First-principles data

Calculations on the gas-phase dissociative electron attachment e⁻ + SiMe3(NHtBu) → SiMe2(NHtBu) + CH3⁻ with ωB97M-V//ωB97X-D3(BJ) (remark: not checked against measurements) yield a thermodynamic threshold energy at 0 K of 3.92 eV.

Calculations on the formation of GeH₃⁻ and neutral GeH₃ by electron attachment to gas-phase Ge₂H₆ with CCSD(T)//ωB97X-D3(BJ) (remark: not checked against measurements) yield a thermodynamic threshold energy at 0 K of 1.37 eV.

With ωB97M-V//ωB97X-D3(BJ), we obtain for the gas-phase dissociative ionization e⁻ + IrCp(CO)(PF3) → Ir(CO)(PF3)⁺ + Cp + 2 e⁻ (remark: not checked against measurements) a thermodynamic threshold energy at 0 K of 12.42 eV.

With r²SCAN-D4//ωB97X-D3(BJ), we obtain for the gas-phase dissociative ionization e⁻ + Te(NH2)(NEtMe) → Te(NH2) + NEtMe⁺ (rearranged) + 2 e⁻ (remark: not checked against measurements) a thermodynamic threshold energy at 0 K of 6.96 eV.

With ωB97M-V//ωB97X-D3(BJ), we obtain for GeClBr⁻ formation by electron attachment to gas-phase GeCl₂Br with loss of a neutral chlorine atom (remark: not checked against measurements) a thermodynamic threshold energy at 0 K of 0.43 eV.

With B2GP-PLYP-D3(BJ)//ωB97X-D3(BJ), we obtain for the gas-phase dissociative ionization e⁻ + CoCl3 → CoCl2 + Cl⁺ + 2 e⁻ (remark: not checked against measurements) a thermodynamic threshold energy at 0 K of 14.53 eV.

With ωB97M-V//ωB97X-D3(BJ), we obtain for the gas-phase dissociative electron attachment e⁻ + SnMe → Sn⁻ + CH3 (remark: not checked against measurements) a thermodynamic threshold energy at 0 K of 1.15 eV.

With CCSD(T)//ωB97X-D3(BJ), we obtain for the gas-phase dissociative electron attachment e⁻ + AlH2(nPr) → AlH(nPr) + H⁻ (remark: not checked against measurements) a thermodynamic threshold energy at 0 K of 2.88 eV.

Calculations on electron-attachment-induced CO loss from gas-phase HfF₄(CO) giving HfF₄⁻ with B2GP-PLYP-D3(BJ)//ωB97X-D3(BJ) (remark: not checked against measurements) yield a thermodynamic threshold energy at 0 K of -0.06 eV.

Calculations on IrO⁻ formation by electron attachment to gas-phase IrO₂ with loss of a neutral oxygen atom with ωB97M-V//ωB97X-D3(BJ) (remark: not checked against measurements) yield a thermodynamic threshold energy at 0 K of 3.34 eV.

With CCSD(T)//ωB97X-D3(BJ), we obtain for the gas-phase dissociative electron attachment e⁻ + SiMe3(nPr) → SiMe3⁻ + nPr (remark: not checked against measurements) a thermodynamic threshold energy at 0 K of 2.90 eV.

With B2GP-PLYP-D3(BJ)//ωB97X-D3(BJ), we obtain for the gas-phase dissociative electron attachment e⁻ + Ru(allyl)Br → RuBr + allyl⁻ (remark: not checked against measurements) a thermodynamic threshold energy at 0 K of 2.76 eV.

With B2GP-PLYP-D3(BJ)//ωB97X-D3(BJ), we obtain for dissociative electron attachment to gas-phase HfHCl₂ yielding Cl⁻ and HfHCl (remark: not checked against measurements) a thermodynamic threshold energy at 0 K of 1.93 eV.

Calculations on dissociative electron attachment to gas-phase AlH₂Br yielding Br⁻ and AlH₂ with CCSD(T)//ωB97X-D3(BJ) (remark: not checked against measurements) yield a thermodynamic threshold energy at 0 K of 1.16 eV.

With CCSD(T)//ωB97X-D3(BJ), we obtain for the gas-phase dissociative electron attachment e⁻ + InMe2(nPr) → InMe2 + nPr⁻ (remark: not checked against measurements) a thermodynamic threshold energy at 0 K of 2.60 eV.

With r²SCAN-D4//ωB97X-D3(BJ), we obtain for the gas-phase ion-pair formation e⁻ + VMe2 → VMe⁺ + CH3⁻ + e⁻ (remark: not checked against measurements; a structure keeps a stray imaginary mode) a thermodynamic threshold energy at 0 K of 9.37 eV.

With PBE0-D3(BJ)//ωB97X-D3(BJ), we obtain for the gas-phase ion-pair formation e⁻ + ZrCl2(OiPr) → ZrCl2⁻ + OiPr⁺ (rearranged) + e⁻ (remark: not checked against measurements) a thermodynamic threshold energy at 0 K of 9.57 eV.

Calculations on e + PO(OH) → O + P(OH)+ + 2e (dissociative ionization, gas phase) with CCSD(T)//ωB97X-D3(BJ) (remark: not checked against measurements) yield a thermodynamic threshold energy at 0 K of 15.52 eV.

Calculations on the gas-phase dissociative ionization e⁻ + ReOF5 → ReF5 + O⁺ + 2 e⁻ with ωB97M-V//ωB97X-D3(BJ) (remark: not checked against measurements) yield a thermodynamic threshold energy at 0 K of 18.37 eV.

Calculations on the gas-phase dissociative ionization e⁻ + MeSO3H → CH3SO3⁺ (rearranged) + H + 2 e⁻ (parent molecule: methanesulfonic acid) with B2GP-PLYP-D3(BJ)//ωB97X-D3(BJ) (remark: not checked against measurements) yield a thermodynamic threshold energy at 0 K of 13.03 eV.

With B2GP-PLYP-D3(BJ)//ωB97X-D3(BJ), we obtain for e + SbFCl₂ → F + SbCl₂+ + 2e (dissociative ionization, gas phase) (remark: not checked against measurements) a thermodynamic threshold energy at 0 K of 12.87 eV.

With CCSD(T)//ωB97X-D3(BJ), we obtain for e + WO₂H → H + WO₂+ + 2e (dissociative ionization, gas phase) (remark: not checked against measurements; some of this molecule's thresholds have a large triples correction) a thermodynamic threshold energy at 0 K of 11.92 eV.

Calculations on the gas-phase dissociative electron attachment e⁻ + ReO3Me → ReO3 + CH3⁻ with B2GP-PLYP-D3(BJ)//ωB97X-D3(BJ) (remark: not checked against measurements) yield a thermodynamic threshold energy at 0 K of 3.59 eV.

With ωB97M-V//ωB97X-D3(BJ), we obtain for the gas-phase ion-pair formation e⁻ + SrCp → Sr⁺ + Cp⁻ + e⁻ (remark: not checked against measurements) a thermodynamic threshold energy at 0 K of 6.85 eV.

Calculations on the gas-phase ion-pair formation e⁻ + InMe2(acac) → InMe(acac)⁺ + CH3⁻ + e⁻ (acac: acetylacetonato) with ωB97M-V//ωB97X-D3(BJ) (remark: not checked against measurements) yield a thermodynamic threshold energy at 0 K of 8.55 eV.

With B2GP-PLYP-D3(BJ)//ωB97X-D3(BJ), we obtain for I⁻ formation from gaseous NOI by electron-induced ion-pair dissociation, leaving NO⁺ (remark: not checked against measurements) a thermodynamic threshold energy at 0 K of 6.98 eV.

With B2GP-PLYP-D3(BJ)//ωB97X-D3(BJ), we obtain for electron-attachment-induced NH₂ loss from gas-phase NbO(NH₂)₂ giving NbO(NH₂)⁻ (remark: not checked against measurements; a ground state's spin is unsure) a thermodynamic threshold energy at 0 K of 3.66 eV.

Calculations on the gas-phase dissociative ionization e⁻ + Te(vinyl) → Te + C2H3⁺ + 2 e⁻ with r²SCAN-D4//ωB97X-D3(BJ) (remark: not checked against measurements) yield a thermodynamic threshold energy at 0 K of 11.33 eV.

Calculations on the gas-phase dissociative electron attachment e⁻ + Te(tBu)F → Te(tBu)⁻ + F with ωB97M-V//ωB97X-D3(BJ) (remark: not checked against measurements) yield a thermodynamic threshold energy at 0 K of 1.84 eV.

Calculations on the gas-phase dissociative electron attachment e⁻ + MePO3H2 → PO(OH)2 + CH3⁻ (parent molecule: methylphosphonic acid) with CCSD(T)//ωB97X-D3(BJ) (remark: not checked against measurements) yield a thermodynamic threshold energy at 0 K of 3.93 eV.

Calculations on the gas-phase dissociative electron attachment e⁻ + Ga(acac) → Ga + acac⁻ (acac: acetylacetonato) with r²SCAN-D4//ωB97X-D3(BJ) (remark: not checked against measurements) yield a thermodynamic threshold energy at 0 K of 1.62 eV.

With B2GP-PLYP-D3(BJ)//ωB97X-D3(BJ), we obtain for the gas-phase ion-pair formation e⁻ + Ta(NtBu)(NEt2)3 → Ta(NEt2)3⁺ + NtBu⁻ + e⁻ (remark: not checked against measurements) a thermodynamic threshold energy at 0 K of 10.84 eV.